First-principles data

At the BEEF-vdW level, MoSe2 in R-3m shows a volume per atom of 21.2 Å3/atom.